We ran r2SCAN+rVV10 on YTbRb2S4 (space group P2/m, #10) (remark: 4f levels left out) and found that its energy above hull is 0.0 meV/atom and its density is 4.20 g/cm³.